Calculated properties

We ran a learned potential on amorphous Al21Sr15.5Si5.5O58 and found that its mass density ρm is 3.446 g/cm³, its atomic number density is 68.96 atoms/nm³ and its mean coordination of the cations is 5.079. When amorphous germanium-arsenic-tellurium (24 at.% Ge, 18 at.% As and 58 at.% Te) is calculated with r2SCAN with HSE06's shift (remark: a learned potential made the glass), the refractive index at 1550 nm is 4.203. When amorphous Y/Al-doped HfO2 (13 cation % Y and 7 cation % Al) is calculated with r2SCAN meta-GGA (remark: a learned potential made the glass), the static dielectric constant is 19.4. We ran r2SCAN meta-GGA on amorphous In14Ge9.8Sn7.6Zn6.4O62.2 (remark: a learned potential made the glass) and found that its static dielectric constant is 13.0. We ran r2SCAN meta-GGA on amorphous Si0.574N0.426:H (6 at.% H, density 2.490 g/cm³) (remark: a learned potential made the glass) and found that its static dielectric constant is 10.9. We ran r2SCAN+rVV10 on amorphous Al28.8Mg10.8B7.5O28N24.8 (remark: a learned potential made the glass) and found that its average nearest-neighbor bond length is 1.854 Å and its ΔEf is -2.14 eV atom⁻¹. We ran r2SCAN+rVV10 on amorphous Ta11.6Hf9.9Bi9.6Zr2O67 (remark: a learned potential made the glass) and found that its material density is 8.573 g/cm³, its Young's modulus (Y) is 97.3 GPa, its average cation coordination is 6.07, its average nearest-neighbor bond length is 2.137 Å and its ΔEf is -2.88 eV atom⁻¹. We ran r2SCAN with HSE06's shift on amorphous Si37.8Y4.7O7.5N50.1 (remark: a learned potential made the glass) and found that its calculated Tauc-plot optical bandgap is 4.31 eV and its refractive index at 633 nm is 2.020. We ran r2SCAN+rVV10 on amorphous Zn56Ga26Sn18 oxide (remark: a learned potential made the glass) and found that its material density is 5.859 g/cm³, its Young's modulus (Y) is 109 GPa, its average cation coordination is 4.75, its average nearest-neighbor bond length is 1.993 Å and its ΔEf is -1.74 eV atom⁻¹. We ran r2SCAN with HSE06's shift on amorphous Al13.9Hf11.8Zr10O64.3 (remark: a learned potential made the glass) and found that its calculated Tauc-plot optical bandgap is 5.41 eV and its refractive index at 633 nm is 1.976. When amorphous Hf42Ti31Al15Zr12 oxide is calculated with r2SCAN meta-GGA (remark: a learned potential made the glass), the static dielectric constant is 20.1. When amorphous Si37.5O37.5N25 is calculated with r2SCAN meta-GGA (remark: a learned potential made the glass), the formation energy E_f is -2.04 eV atom⁻¹.